DFT results

Within PBEsol, BaO₈SSeSr (P3m1, No. 156) ((101̄0) in-plane biaxial strain of +1%) is found to have a theoretical band gap of 4.1 eV.